| Formula | Space group | Case | expt. | Method | Remark | Result |
|---|---|---|---|---|---|---|
| Sc₃YAs₃S | Amm2 | - | - | r²SCAN+rVV10 | doubtful: it includes the strain energy of another functional's geometry | ΔH_mix relative to Sc₄As₃S (Cmmm) and Y₄As₃S (Cmmm) 12.13 meV atom⁻¹ |
| beta-NaFeO2-type ZnGeN₂ | - | ε_biax = +2.25% in the (001) plane | unstrained ZnGeN2 (Pna21): band gap 3.2 eV | HSE06 hybrid DFT | - | calculated energy band gap 3.1 eV |
| Be5STe4 | Imm2 | - | - | HSE06 hybrid DFT | - | volume 21 Å³ per atom |
| SnAu₄Mg | F4̄3m | - | - | MACE-MPA-0 (machine-learned potential) | without LO-TO splitting | maximum zone-center phonon frequency (no LO-TO splitting) 192 cm^-1 |